Computed values

According to r2SCAN meta-GGA, Sn2GeSi2 in R-3m (-1.6% biaxial strain in the (0001) plane) has a near-Fermi-level density of states (DOS, window half-width ≈ 0.2 eV) of 0.121 states/eV per atom, a total energy per atom referenced to zero strain of 5.724 meV atom⁻¹ and a half-trace of the in-plane stress tensor (compression negative) of -2.182 GPa.
At the r2SCAN meta-GGA level, FrAgS in Cmcm shows a cell volume per atom of 38.7 Å³/atom.
At the HSE06 hybrid DFT level, NbTi2SiC4 in P3m1 (remark: without LO-TO splitting) shows a top zone-centre optical mode of 720 cm⁻¹.
At the DFT (PBEsol) level, ordered PbGe0.5Si0.5O4 in C2/m shows an E_f of -1.42 eV/atom.
According to r2SCAN meta-GGA, ordered HfSn0.5Si0.5O4 in Cmm2 has an E_f of -2.96 eV/atom.
At the DFT (PBEsol) level, Cu3Au-type Pt3Pb shows a wavenumber of the lowest-lying optical phonon at the Brillouin zone centre (negative if imaginary) of 84.50 cm⁻¹.
At the r2SCAN meta-GGA level, VFeRhPt in Pmmm (uniaxial strain ∥ [001]: -0.5%) (remark: doubtful) shows a cell volume per atom of 13.6 Å³/atom.
At the evGW0@r²SCAN level, Ag2CdSnSe4 in I-42m shows a calculated energy band gap of 0.56 eV.
According to r2SCAN meta-GGA, CaMgH2N2 in Pnnm has a harmonic average of the effective mass of holes over crystal directions of 0.609 m0 and an ω_max(Γ) of the simulation cell of 3308 cm⁻¹.
According to HSE06 hybrid DFT, SrVP2O8 in C2/m has a calculated energy band gap of 2.85 eV.
According to mBEEF, LiPbSb in P4/nmm has an E_f of -0.35 eV/atom.
At the AK13 level, Ba3SiS4O in R3m shows a calculated energy band gap of 4.32 eV.